Simulation summary

compound	space group	method	remark	bulk elastic modulus [GPa]
GeSi3C3Sn	Pm, No. 6	PET-OMAD-S (machine-learned potential)	doubtful: it relaxed to a cell whose proportions differ from the given one's by over 8%	136
MgZnAl4S8	F-43m, No. 216	GGA-PBEsol	-	89